Simulation summary

Calculations on the gas-phase reaction Ti(NMe2)3(O2CH) → Ti(NMe2)3 + O2CH with PBE0-D3(BJ) yield a shortest Ti-O bond length to the leaving ligand in the reactant of 2.135 angstrom, a maximum Ti–O bond distance to the dissociating ligand in the undissociated reactant of 2.232 angstrom, a total Wiberg-Mayer bond order to the leaving ligand of 0.60, an atoms-in-molecules (AIM) charge on the leaving ligand in the reactant of -0.77 e and a non-ZPE-corrected dissociation energy to fragments in their unrelaxed geometries of 540 kJ mol⁻¹.